DFT results

KPd2 in P63/mmc
functional: r²SCAN
bulk modulus: 68 GPa

TaVB2 in Cmcm
functional: GGA-PBEsol
density: 10.53 g/cm³
energy above competing phases: 7 meV/atom
states at Fermi level: 0.26 per eV per atom

TlGeCl3 in Pna21
functional: a search for surface states (r2SCAN+rVV10)
remark: may differ on a face or cut of like energy
calculated part of the gap that surface states fill: 0.09 eV
calculated reach of filled surface states into the gap: 0.00 eV
calculated reach of empty surface states into the gap: 0.09 eV

Al$_3$SbBr$_6$ in P6$_3$
functional: r2SCAN+rVV10
bulk modulus: 10 GPa

Y$_2$ScPt$_7$P$_3$(118) surface in I-4m2
functional: r²SCAN
surface energy: 1.38 J/m2

Gd$_7$Cu$_{16}$ZnO$_{32}$ in P1
functional: r2SCAN+U
density: 7.27 g/cm³

Pd3AuZn3In in R3m
functional: r²SCAN
volume: 15.2 Å³/atom

Sc2OsGa in Fm-3m, (331) surface
functional: r²SCAN
work function: 3.71 eV

Se5S in C2
functional: r2SCAN+rVV10
density: 4.46 g/cm³
energy above competing phases: 9 meV/atom
cohesive energy: 2.76 eV/atom

CdZn$_3$As$_2$Cl$_2$ in Pmc2$_1$
functional: r2SCAN+rVV10
shear modulus: 15 GPa
Young's modulus: 41 GPa

Ni3IrAs3Se5 in P1
functional: r²SCAN
bulk modulus: 101 GPa

Mg$_2$Zn$_2$Ti$_3$O$_{10}$ in C2/c
functional: HSE06
formation energy: -2.73 eV/atom